DFT results

| compound | symmetry | system | theory | remark | result |
|---|---|---|---|---|---|
| ZrSnSe4 | P2/m | nanosheet, 1L | optB88-vdW | - | density of states within about 0.2 eV of the Fermi level 0.232 states/eV per atom |
| CuBiOTe | P4/nmm | - | LDA | doubtful | density of states within about 0.2 eV of the Fermi level 0.105 states/eV per atom |
| Ru2CoSn(110) surface | Fm-3m | 6.5 Å thin film | PBEsol | - | density of states within about 0.2 eV of the Fermi level 1.654 states/eV per atom; spin polarisation near the Fermi level -35.65 %; largest spin moment on one atom 1.782 μB |
| CoNiAl2(110) surface | P4/mmm | 8.2 Å thin film | PBE | - | density of states within about 0.2 eV of the Fermi level 0.534 states/eV per atom; spin polarisation near the Fermi level 8.44 %; largest spin moment on one atom 0.361 μB |
| HfMoP | P-62m | - | PBEsol | doubtful: the k-mesh, or the interpolation on it, may be too coarse | density of states within about 0.2 eV of the Fermi level 0.392 states/eV per atom |
| CoNiGeSi | Pmn21 | - | PBE | - | density of states within about 0.2 eV of the Fermi level 0.388 states/eV per atom |
| Pt2GeSi | P21/m | (010) surface, 3.6 Å film | PBEsol | - | density of states within about 0.2 eV of the Fermi level 0.608 states/eV per atom |
| ZrAlN2 | P-3m1 | - | BLYP | - | density of states within about 0.2 eV of the Fermi level 0.254 states/eV per atom; mean Fermi velocity 6.742 10⁵ m/s |
| RuCoGeSi | - | (100) slab, with a thickness of about 14 Å, orientation given in the ordered crystal's own axes | PBE | - | density of states within about 0.2 eV of the Fermi level 0.527 states/eV per atom; spin polarisation near the Fermi level -9.95 %; largest spin moment on one atom 0.655 μB |
| MnFeTe2(11-20) surface | P-3m1 | 8.3 Å thin film | PBE | - | density of states within about 0.2 eV of the Fermi level 1.052 states/eV per atom; spin polarisation near the Fermi level -32.24 %; largest spin moment on one atom 3.797 μB |
| TiNbN2(001) surface | I41/amd | 4.3 Å thin film | PBEsol | - | density of states within about 0.2 eV of the Fermi level 0.633 states/eV per atom |
| orthorhombic chromium monoboride(001) surface | - | 8.7 Å thin film | rev-vdW-DF2 | - | density of states within about 0.2 eV of the Fermi level 0.768 states/eV per atom; spin polarisation near the Fermi level 12.98 %; largest spin moment on one atom 1.177 μB |
| NbSb2 | C2/m | (010) surface, 5.4 Å film | WC | - | density of states within about 0.2 eV of the Fermi level 0.718 states/eV per atom |
| NaTl-type LiZn(111) surface | Fd-3m | 7.0 Å thin film | PBEsol | doubtful | density of states within about 0.2 eV of the Fermi level 0.346 states/eV per atom |
| RuNiSi(10-10) surface | P-62m | 17.3 Å thin film | r2SCAN | - | density of states within about 0.2 eV of the Fermi level 0.967 states/eV per atom |
| Si2CGe | Pmn21 | (100) surface, 4.9 Å film | PBEsol | - | density of states within about 0.2 eV of the Fermi level 0.348 states/eV per atom |
| TiVO4 | Cmmm | - | LDA | - | density of states within about 0.2 eV of the Fermi level 0.477 states/eV per atom; spin polarisation near the Fermi level 81.18 %; largest spin moment on one atom 0.674 μB |
| ScSbSeTe2 | R3m | nanosheet, 3 ML | rev-vdW-DF2 | doubtful | density of states within about 0.2 eV of the Fermi level 0.213 states/eV per atom |
| alpha-tantalum hemicarbide(10-10) surface | P-3m1 | 5.4 Å thin film | PBE | - | density of states within about 0.2 eV of the Fermi level 0.956 states/eV per atom |
| 3R-tantalum diselenide | - | nanosheet, 2 ML | r2SCAN+rVV10 | - | density of states within about 0.2 eV of the Fermi level 0.754 states/eV per atom |
| AgAl(11-20) surface | P-6m2 | 8.8 Å thin film | WC | doubtful | density of states within about 0.2 eV of the Fermi level 0.408 states/eV per atom |
| BaSrCuO3(010) surface | Imm2 | 6.0 Å thin film | PBE | - | density of states within about 0.2 eV of the Fermi level 0.334 states/eV per atom |
| yttrium nitride | - | (001) slab, approximately 7 Å thick, with In on the outermost Y sites | PBEsol | doubtful | density of states within about 0.2 eV of the Fermi level 0.289 states/eV per atom |
| LaIrSi3(100) surface | I4mm | 8.6 Å thin film | r2SCAN | - | density of states within about 0.2 eV of the Fermi level 0.450 states/eV per atom |